DFT results

compound, symmetry, system, functional, remark, formation energy from the elements [eV atom⁻¹], measured
CuBiO2, R-3m, -, SevenNet-l3i5 (machine-learned potential), -, -0.6, -
AgTlSe2, R3m, -, PBEsol, -, -0.1, -
TaNbVN3, P3m1, -, PBE, doubtful: it includes the strain energy of another functional's geometry, -1.1, -
HgCuAl2O4, P-6m2, -, SevenNet-l3i5 (machine-learned potential), -, -2.0, -
NiBr2, P-3m1, C2/m symmetry prior to optimization, PET-OMat-S (machine-learned potential), doubtful: it includes the strain energy of another functional's geometry, -0.5, formation enthalpy -212 kJ/mol (CdI2 type)
Na2VF6, P-3m1, -, r2SCAN, doubtful: it includes the strain energy of another functional's geometry, -3.1, -
NaBiSe2, R-3m, -, PBEsol, -, -0.7, -
Ti4HfCN4, R3m, -, PBEsol, doubtful: it includes the strain energy of another functional's geometry, -1.8, -
Ga2TeSe, P-6m2, P-6m2 order with 35% unlike pairs, PET-MAD-S 1.6+D3(BJ) (machine-learned potential), -, -0.5, -
AsSbSe2Te, P2/m, -, PET-MAD-S 1.6+D3(BJ) (machine-learned potential), -, -0.1, -
WMoAl10, P312, -, PBEsol, -, -0.2, -
In2B4N3Sb3, P3m1, -, r²SCAN+SOC, doubtful: it includes the strain energy of another functional's geometry, 0.4, -
Sc3Al2N5, Immm, -, MACE-MPA-0 (machine-learned potential), -, -1.6, -
InGaSc2N4, R3m, -, PET-OMAD-S (machine-learned potential), -, -1.0, -
WBiI, P-6m2, -, r2SCAN, doubtful: it includes the strain energy of another functional's geometry, 0.7, -
TiNbI8, C2, -, PBE+D3(BJ), -, -0.9, -
MgB2I8, P-3m1, -, PBE+D3(BJ), -, -0.4, -
HfGeO4, I-4m2, -, PBEsol, -, -2.6, -
Bi2CoFeO6, R3, -, RPBE, doubtful: it includes the strain energy of another functional's geometry, -0.9, -
NbZr2TiSi8, Amm2, -, r2SCAN, -, -0.6, -
TiC, P63mc, -, PBE, doubtful: it includes the strain energy of another functional's geometry, -0.5, TiC (Fm-3m): formation enthalpy -183.4 kJ/mol (298 K)
NaYC2O6, C2, -, MACE-MPA-0 (machine-learned potential), -, -2.3, -
FeCoB2, P21/m, -, LDA, doubtful: it includes the strain energy of another functional's geometry, -0.5, -
LaGdO2S, P3m1, -, MACE-MPA-0 (machine-learned potential), -, -3.3, -
TaWPt2Te8, P2/m, -, AM05, -, -0.1, -
InGaAlP3, Imm2, -, rSCAN, doubtful: it includes the strain energy of another functional's geometry, -0.5, -
MgZnS2, P3m1, -, PBEsol, -, -1.1, -
La7Pt3, P63mc, -, optB86b-vdW, doubtful: it includes the strain energy of another functional's geometry, -0.8, -
Cd2MoC2, Imm2, -, MACE-MPA-0 (machine-learned potential), -, 0.9, -
LaB6, Pm-3m, -, MACE-MPA-0 (machine-learned potential), -, -0.6, formation enthalpy -400 kJ/mol (cubic hexaboride)
WTiO4, Cmmm, -, vdW-DF-C09, -, -2.7, -
Sc2BiFeO6, Cm, -, PBE, doubtful: it includes the strain energy of another functional's geometry, -2.3, -